Calculated properties

With r2SCAN, we obtain for HfRhZn3 (space group P21/m) an unscreened Drude plasma frequency ħω_p of 3.25 eV, a minimum Drude plasma frequency over polarization directions of 2.76 eV, a lowest plasmon frequency of 14.48 eV, a plasmonic FOM (−Re ε/Im ε) at 633 nm of 0.03, a fraction of incident sunlight absorbed by an opaque specimen of 43 % and a T_vis of a 10 nm film of 21 %.
With r2SCAN, we obtain for Ti3Ni4Si4 (space group Immm) a real relative permittivity (n² − k²) at 633 nm of 4.8 and an imaginary relative permittivity (2nk) at 633 nm of 25.
With r2SCAN, we obtain for Ti2Cu2Ga (space group P4/mbm) (remark: metallic, and in good metals electrons carry most of the heat) a bulk modulus divided by modulus of rigidity of 2.42, a vl of 5.63 km s⁻¹, a transverse speed of sound of 2.91 km s⁻¹, an average speed of sound of 3.25 km s⁻¹, a Debye temperature TD of 397 K and a minimum lattice thermal conductivity of 1.1 W/mK.
With r2SCAN, we obtain for Na2LiF3 (space group Immm) a Li–F nearest-neighbor distance of 2.09 Å and a Na–F nearest-neighbor distance of 2.20 Å.
With r2SCAN+rVV10 shifted to the HSE06 gap, we obtain for Er2NCl3 (space group C2/m) a real part of the refractive index at 589 nm with the electric field 26° off the a axis of 2.01, a refractive index at 589 nm for light polarized along b of 2.05 and a n at 589 nm along the indicatrix axis 55° from the crystallographic c axis of 2.07.
With r2SCAN, we obtain for Co2AlGe (space group P4/mmm) a Co–Al nearest-neighbor distance of 2.47 Å and a Co–Ge nearest-neighbor distance of 2.47 Å.
With r2SCAN+rVV10, we obtain for LiTlTcBr6 (space group P-31c) a me* (DOS) of 6.1 mₑ, an effective density of states for electrons at room temperature of 3.8e+20 per cm³, a separation between the lowest conduction band and the next one of the same spin of 0.00 eV, an effective mass (holes) of 0.67 mₑ, a hole DOS effective mass of 0.61 mₑ and a hole effective density of states (Nv) at room temperature of 1.2e+19 per cm³.
With r2SCAN, we obtain for BaSrZr2O6 (space group Cmmm) a C11 of 289 GPa, a C12 of 60.7 GPa, a C13 of 99.2 GPa, a C22 of 289 GPa, a C23 of 98.0 GPa and a C33 of 330 GPa.
With r2SCAN+U, we obtain for CaLaMnNbO6 (space group Pc) a largest on-site spin moment (sphere-integrated) of 4.19 μB and an energy difference E_non-AM − EAM between the most stable non-altermagnetic and altermagnetic orders of -2.7 meV per magnetic atom.
With r2SCAN+rVV10, we obtain for C13H13AgN2O2S (space group P-1) a C11 of 18.7 GPa, a C12 of 8.6 GPa, a C13 of 12.4 GPa, a C22 of 33.0 GPa, a C23 of 10.6 GPa and a C33 of 28.3 GPa.
With r2SCAN, we obtain for BiRe2O6 (space group C2/c) a density of states at the Fermi level of 0.25 per eV per atom.
Calculations on BaLaSn2 (space group Cmcm) with r2SCAN yield a volume dependence of the magnetic moment, ∂ln m/∂ln V of 1.08 and an incompressibility K of 39.3 GPa.